{"formula": "TaMoNb4W6", "sg": "I4/mmm", "xc": "HSE06 hybrid DFT", "compression modulus [GPa]": 263}
{"formula": "Ga2AlBAs4", "sg": "P3m1", "xc": "HSE06 hybrid DFT", "compression modulus [GPa]": 82}
{"formula": "Rh2PdSb (rhodium palladium antimonide)", "sg": "I4/mmm, no. 139", "xc": "DFT (PBEsol)", "compression modulus [GPa]": 217}
{"formula": "SrPtO3 (strontium platinum oxide)", "sg": "P6_322, no. 182", "xc": "SevenNet-0 (machine-learned potential)", "compression modulus [GPa]": 85}